| Formula | Symmetry | Theory | Remark | Energy of mixing ΔE_mix (reference states: V2WMoS8 and Ti2WMoS8, both in space group Pmm2) [meV per atom] |
|---|---|---|---|---|
| MoWVTiS8 | #25 | vdW-DF-cx | doubtful: it includes the strain energy of another functional's geometry | 2.606 |